First-principles data

K3NpV2Se6 (space group C2/m, #12) | r²SCAN+rVV10 | magnetic moment at the Np site: 3.24 μB | magnetic moment at the V site: 2.18 μB
Ba4NpS6 (space group R-3c, #167) | r²SCAN+rVV10 | magnetic moment at the Np site: 2.93 μB
KHgPd2F8 (space group P-1, #2) | r²SCAN | magnetic moment at the Pd site: 0.30 μB
FeCoNiGa (space group F-43m, #216) | r²SCAN | magnetic moment at the Fe site: 3.14 μB | magnetic moment at the Co site: 1.75 μB | magnetic moment at the Ni site: 0.69 μB
Ti2Cu3Si (space group P6_3/mmc, #194) | r²SCAN | magnetic moment at the Ti site: 0.99 μB | magnetic moment at the Cu site: 0.06 μB | magnetic moment at the Si site: -0.06 μB
La3NiSi3 (space group Imm2, #44) | r²SCAN | magnetic moment at the Ni site: -0.04 μB
Ni2Cu3 (space group R-3m) | r²SCAN | magnetic moment at the Ni site: 0.40 μB
Co5MnS8 (space group F-43m) | r²SCAN | magnetic moment at the Mn site: 3.81 μB